Simulation summary

We ran PBE0-1/3 on BaPd$_2$S$_4$ (P2$_1$/m, No. 11) (+1.6% biaxial strain in the (001) plane, other dimensions held) and found that its computed E$_{gap}$ is 3.1 eV.

When HfVO4 (I41md) (+1.5% uniaxial strain along [100], other dimensions held) is calculated with r²SCAN, the computed E$_{gap}$ is 0.0 eV.

When LiLu2NbO6 (P21/c) (+1.6% biaxial strain in the (010) plane, other dimensions held) is calculated with HSE, the computed E$_{gap}$ is 5.2 eV.

When C15 NbCo$_2$ (-2.4% uniaxial strain along [111]) is calculated with HSE, the computed E$_{gap}$ is 0.0 eV. As measured, unstrained NbCo2 (MgCu2 type, Fd-3m) has a band gap of 0 eV (a metal, no gap).

We ran r2SCAN+D3(BJ)-ATM on C$_{26}$H$_{16}$O$_2$ (P2$_1$/c, No. 14) and found that its computed E$_{gap}$ is 2.0 eV.

We ran HSE on Y4CoPtPd (P2/m) and found that its computed E$_{gap}$ is 0.0 eV.

We ran r²SCAN on CsNaZnS$_2$ (C2/c, No. 15) (-1.5% uniaxial strain along [100]) and found that its computed E$_{gap}$ is 3.1 eV.

We ran N12-SX on KNaThCl6 (Cm) and found that its computed E$_{gap}$ is 6.6 eV.

When TiTaRe$_3$ (Fmm2, No. 42) (at 20 GPa) is calculated with MVS, the computed E$_{gap}$ is 0.0 eV.

When double perovskite LiLa$_2$NbO$_6$ (+1% uniaxial strain along [001]) is calculated with B1WC, the computed E$_{gap}$ is 5.0 eV.

We ran GGA-PBEsol on CrPd$_4$Au$_3$ (I4/mmm, No. 139) (spins alternating (001) planes) and found that its computed E$_{gap}$ is 0.0 eV.

When C5FeO5 (C2/c) (-2% biaxial strain in the (001) plane) is calculated with DFT-LDA, the computed E$_{gap}$ is 3.6 eV.

We ran HSE12 on Ba2SrSb2 (P-3m1) and found that its computed E$_{gap}$ is 0.9 eV.

When PF$_3$ (P6$_3$, No. 173) (at 2 GPa) is calculated with DFT-LDA, the computed E$_{gap}$ is 5.6 eV.

When ordered Sn$_{0.25}$Ge$_{0.75}$Se$_{0.75}$Te$_{0.125}$S$_{0.125}$ (Imm2, No. 44) is calculated with r2SCAN0, the computed E$_{gap}$ is 1.2 eV.

We ran HSE on CuNiAl$_{12}$ (R$\bar{3}$, No. 148) (-1.5% uniaxial strain along [11-20]) and found that its computed E$_{gap}$ is 0.0 eV.

We ran DFT-LDA on wurtzstannite Cu$_2$ZnSiSe$_4$ and found that its computed E$_{gap}$ is 0.4 eV. Experimentally, it has a band gap of 2.15 eV (wurtz-stannite, indirect, E perpendicular to c, extrapolated to 0 K).

When Ba$_2$SnTe$_3$ (C2/c, No. 15) (+1.5% biaxial strain in the (001) plane) is calculated with B1WC, the computed E$_{gap}$ is 2.5 eV.

When PbC$_2$O$_4$ (C2/c, No. 15) (+1.6% biaxial strain in the (010) plane) is calculated with HSE, the computed E$_{gap}$ is 4.3 eV.

We ran TM on Rb2SrCaAsP (Pm) (+3% uniaxial strain along [100], other dimensions held) and found that its computed E$_{gap}$ is 1.2 eV.

When CaAgTeF (P4/nmm, No. 129) (+1% uniaxial strain along [001]) is calculated with DD-r2SCANH, the computed E$_{gap}$ is 2.5 eV.

We ran GGA-PBEsol on Zr$_4$N$_3$ (R3m, No. 160) and found that its computed E$_{gap}$ is 0.0 eV.

We ran DFT-LDA on MnPtSe$_3$S (Pm, No. 6) (spins 120° spiral) and found that its computed E$_{gap}$ is 0.0 eV.

We ran r2SCAN+D4 on AlGa4NP4 (R3m) (-4.5% biaxial strain in the (0001) plane) and found that its computed E$_{gap}$ is 0.2 eV.

When Rh$_3$In$_4$ (R$\bar{3}$m, No. 166) is calculated with HSEsol, the computed E$_{gap}$ is 0.0 eV.

We ran GGA-PBEsol on ZrRuFeSi (F$\bar{4}$3m, No. 216) and found that its computed E$_{gap}$ is 0.3 eV.

We ran HSEsol on YbCuIn2 (Cmcm) and found that its computed E$_{gap}$ is 0.0 eV.

When Ag$_5$Au$_2$ (C2/m, No. 12) is calculated with rSCAN, the computed E$_{gap}$ is 0.0 eV.

We ran SCAN on LaHfSbO$_6$ (P312, No. 149) and found that its computed E$_{gap}$ is 4.1 eV.

When MoAs$_2$ (C2/m, No. 12) is calculated with GGA-PBEsol, the computed E$_{gap}$ is 0.0 eV. Experimentally, MoAs2 (C2/m) has a band gap of 0 eV (a metal, no gap).

We ran GGA-PBEsol on Sc$_2$In$_3$YN$_6$ (P3m1, No. 156) and found that its computed E$_{gap}$ is 1.2 eV.

We ran r²SCAN on Ti$_2$Nb$_2$CrN$_5$ (R$\bar{3}$m, No. 166) (R-3m order with 43% unlike pairs) and found that its computed E$_{gap}$ is 0.0 eV.